Calculated properties

When Cd6Te5Se (space group Cm) is calculated with SCAN+rVV10 (remark: doubtful: it includes the strain energy of another functional's geometry), the ΔH_mix relative to CdSe (R3m) and CdTe (R3m) is 8.193 meV per atom. We ran WC on Cd3Te2Se (space group Cm, No. 8) and found that its ΔH_mix relative to CdSe (R3m) and CdTe (R3m) is 11.48 meV per atom.